Calculated properties

Ge-Si bond oxidation by CH3CO3H(aq) (SiGe under native oxide, cluster model Ge(OSiH$_3$)(SiH$_3$)$_2$-SiH$_3$), stepwise oxidation mechanism, 3 additional explicit waters, etchant concentration 1 mol/L / r2SCAN-D4/SMD//B3LYP-D4 (remark: this method missed its lab check; ωB97M-V's barriers for Ge and SiGe are far above those from measured etch rates) / Gibbs energy of activation at 25 °C taken as the largest increase from the reactants or any preceding minimum 71.3 kJ mol⁻¹ / log10 of the Eyring rate constant per bond (s⁻¹) at 25 °C and 1 M etchant 0.3